Task: estimate the DFT-PBEsol result for a (1 1 1) slab of CoCu₂ [Fm3̄m] (6.4-Å-thick slab) (remark: doubtful: the cells may differ in a second way, such as a distortion that only some of them made, so their differences needn't come from the stated change).
Answer: density of states within about 0.2 eV of the Fermi level 1.870 states/eV per atom, spin polarisation near the Fermi level -81.67 % and largest spin moment on one atom 1.773 μB

Q: What does DFT-PBEsol give for a (1 1 0) slab of niobium phosphide [I4₁md] (5.9-Å-thick slab)?
A: The surface energy is 2.49 J/m².

Task: estimate the DFT (LDA) result for BaSrHfSnO₆ [I4̄] (remark: doubtful: it includes the strain energy of another functional's geometry).
Answer: formation energy -3.16 eV per atom

Task: estimate the DFT-PBEsol result for a (0001) film of MgAl₂ (≈7-Å-thick layer, film plane {111} in the underlying cubic frame, outermost Al exchanged for Tl).
Answer: mean distance to the nearest neighbour 2.960 Å, height between the outermost atoms 5.540 Å and distance from a replaced site to the nearest atom of the rest of the film 3.255 Å

Q: What does DFT-PBE give for rhombohedral BFO [R3c] (remark: not the ground state; doubtful)?
A: The density of states within about 0.4 eV of the Fermi level is 0.489 states/eV per atom and the spin polarisation near the Fermi level is -38.88 %.

Q: What does PBE+D3(BJ) give for a sheet of ordered Hf₀.₅Zr₀.₅O₂ [C2/m] (number of layers: 2)?
A: The electron effective mass is 1.52 electron masses.

Q: What does PBE+D3(BJ) give for 4H-lead(II) iodide?
A: The electron effective mass is 0.33 electron masses.

Task: estimate the GLLB-SC result for ordered Hf₀.₂₅Ti₀.₇₅O₂ [I4̄2m] (remark: doubtful).
Answer: hole mass (harmonic mean over directions) 1.876 m_e

Task: estimate the DFT-PBEsol result for InGa₂PAs₂ [I4̄m2] (remark: without LO-TO splitting).
Answer: highest zone-center phonon 334 cm⁻¹

Task: estimate the DFT-PBE result for the (010) surface of orthorhombic PtSi [Pnma] (7.2 Å film).
Answer: density of states within about 0.2 eV of the Fermi level 0.398 states/eV per atom

Q: What does DFT-r2SCAN give for ordered Si₀.₅Ge₀.₅ [Cmc2₁]?
A: The density is 3.929 g/cm³, the mean distance to the nearest neighbour is 2.396 Å, the mean distance from Si to its 4 nearest neighbours is 2.400 Å and the mean distance from Ge to its 4 nearest neighbours is 2.400 Å.

Task: estimate the DFT-PBEsol result for a (0 1 0) slab of TiGeSi [P2₁/c] (4.9-Å-thick slab).
Answer: work function 3.98 eV